DFT results

Q: What does optB86b-vdW give for the (010) TiSi<sub>2</sub>C<sub>3</sub> surface (space group Imm2, orthorhombic) (9.6 Å slab)?
A: The EA is 5.39 eV.

Task: estimate the HSE06 result for the (100) β-PbO<sub>2</sub> surface (5.0 Å slab).
Answer: EA 6.86 eV

Task: estimate the r²SCAN result for the (100) surface of Zn2ZrF8 (space group C2/m) (9.4 Å film).
Answer: EA 2.99 eV

Q: What does LDA give for the (111) Mg<sub>6</sub>Si<sub>2</sub>N surface (space group Fm-3m, cubic) (9.8 Å slab)?
A: The EA is 3.84 eV.

Q: What does HISS+SOC give for the (001) KAl<sub>2</sub>NbO<sub>6</sub> surface (space group C2/c, monoclinic) (5.7 Å slab)?
A: The EA is 1.46 eV.

Task: estimate the HSE06 result for the (11-20) BeZn<sub>2</sub>SeTe<sub>2</sub> surface (space group P3m1, trigonal) (6.1 Å slab).
Answer: EA 3.53 eV

Task: estimate the HSE06 result for a slab model of the (11-20) surface of ScInS<sub>2</sub> (~7 Å thick, indexed on the ordered crystal's axes).
Answer: EA 3.81 eV

Q: What does r²SCAN give for the (100) surface of BeCdSn2As4 (space group I-4) (14.5 Å film)?
A: The EA is 3.88 eV.

Q: What does HLE16 give for the (100) HfSi<sub>2</sub>C<sub>3</sub> surface (space group Imm2, orthorhombic) (6.4 Å slab)?
A: The EA is 4.02 eV.

Q: What does rev-vdW-DF2 give for the (110) Sn<sub>2</sub>GeSi surface (space group I-42d, tetragonal) (H-passivated thin film, t = 4.3 Å)?
A: The EA is 3.29 eV.

Task: estimate the r²SCAN result for the (110) CsCl<sub>2</sub> surface (space group I4/mmm, tetragonal) (10.0 Å slab).
Answer: EA 3.51 eV

Q: What does HSE06 give for the (010) surface of KNaPdS2 (space group Cmc21) (16.5 Å film)?
A: The EA is 2.96 eV.

Task: estimate the MVS result for the (11-20) Y<sub>2</sub>CN<sub>2</sub>O<sub>2</sub> surface (space group P-3m1, trigonal) (7.4 Å slab).
Answer: EA 0.92 eV

Task: estimate the HSE06 result for the (010) Na<sub>2</sub>TiNi<sub>2</sub>S<sub>4</sub> surface (space group C2/m, monoclinic) (7.0 Å slab) (remark: doubtful).
Answer: EA 4.76 eV

Q: What does HSE06 give for the (110) CdSn<sub>4</sub>Te<sub>5</sub> surface (space group I4, tetragonal) (20.9 Å slab)?
A: The EA is 4.21 eV.

Q: What does GGA-PBEsol give for a 2D form of In<sub>8</sub>Te<sub>2</sub>Se<sub>3</sub>S<sub>3</sub> (remark: doubtful)?
A: The EA is 4.24 eV.